First-principles data

crystal, space group, system, theory, remark, ⁹¹Zr nuclear quadrupole coupling constant (NQCC) [MHz], Voronoi atomic spin population ρ [electrons]
monoclinic ZrO2, P21/c, "La on Zr's site, charge +2, spin 3/2, about C1 symmetry, nucleus: Zr with 7 O at 2.03 to 2.33 Å, 9.43 Å from the atom with the most spin", DD-PBE0 on HSE06 geometries, "a lower, rearranged state exists", 25.6, 0.006
ordered Hf₀.₅Zr₀.₅O₂, "Pc, No. 7", "La_Hf–V_O pair, polar orthorhombic phase, Hf and Zr in alternate (001) planes, charge +2, spin 1/2, on the O site with 2 Hf and 1 Zr at a mean 2.11 Å, about C1 symmetry, nucleus: Zr with 7 O at 2.03 to 2.28 Å, 2.28 Å from the atom with the most spin", PBEsol on HSE06 geometries, the defect's images may have set the spin's place, -31.8, -0.005